Ba2LaRuO6 (space group R-3), +0.75% biaxial strain in the (0001) plane
functional: DFT (PBEsol)
remark: not the ground state
lowest q = 0 optical phonon frequency ν_opt (minus sign if imaginary): 61.88 cm⁻¹

Bi2Te3-type indium(III) telluride
functional: HSE06+D3(BJ)
lowest q = 0 optical phonon frequency ν_opt (minus sign if imaginary): -28.15 cm⁻¹

tetragonal SrMnRhP₂ (space group I-4m2)
functional: PET-OMat-S (machine-learned potential)
lowest q = 0 optical phonon frequency ν_opt (minus sign if imaginary): 98.42 cm⁻¹

C54 TiSi2 (space group Fddd), -2.4% uniaxial strain along [100]
functional: HSEsol
lowest q = 0 optical phonon frequency ν_opt (minus sign if imaginary): 200.9 cm⁻¹

rhombohedral Fe₂Co₂Al (space group R-3m)
functional: hybrid DFT (HSE06)
lowest q = 0 optical phonon frequency ν_opt (minus sign if imaginary): 195.0 cm⁻¹

monoclinic Cs₂CN₂ (space group C2/m)
functional: DFT (r2SCAN)
lowest q = 0 optical phonon frequency ν_opt (minus sign if imaginary): 41.88 cm⁻¹

monoclinic MnGaP₂O₈ (space group C2), on the lattice of AlGaP2O8
functional: hybrid DFT (HSE06)
lowest q = 0 optical phonon frequency ν_opt (minus sign if imaginary): 56.85 cm⁻¹

triclinic ordered LiIn₀.₅Ga₀.₅Se₀.₅Te₁.₅ (space group P1), at 6 GPa
functional: DFT (r2SCAN)
lowest q = 0 optical phonon frequency ν_opt (minus sign if imaginary): 46.99 cm⁻¹